With HSE06, we obtain for HfZr4S10 (C2/m) a calculated smallest direct gap of 1.817 eV.
Calculations on Hf2InAlC (P4/mmm) with PBEsol yield an elastic constant C33 of 222.2 GPa, an elastic constant C44 of 80.14 GPa, a Drude plasma energy (mean over directions) of 4.817 eV, a Drude plasma energy (in the basal plane) of 4.733 eV, a Drude plasma energy (along c) of 4.981 eV and a resistivity times mean free path, ρλ (mean over directions) of 11.63 10⁻¹⁶ Ω m².
With r2SCAN, we obtain for HgGeCl6 (R-3) a volume of 23.8 Å³ per atom.
With rVV10, we obtain for Y3Pd2Ga (P4/mmm) a calculated band gap of 0.00 eV.
With r2SCAN, we obtain for TaNi2Si2 (I4/mmm) (on the lattice of HfNi2Si2) a calculated band gap of 0.00 eV.
With r2SCAN, we obtain for Ge2Al3GaO8 (P1) (remark: doubtful) a hole mass (harmonic mean over directions) of 2.171 m_e.
With GW (G0W0 from PBE), we obtain for rock salt BaTe (+3% biaxial strain in the (110) plane) a calculated band gap of 2.50 eV.
Calculations on Cu2Al2Se3S (C2) with HSE06 yield a density of 4.434 g/cm³, a mean distance to the nearest neighbour of 2.333 Å, a lattice constant a of 12.19 Å, a lattice constant b of 5.568 Å, a lattice constant c of 5.555 Å and a β of the conventional cell of 116.7 °.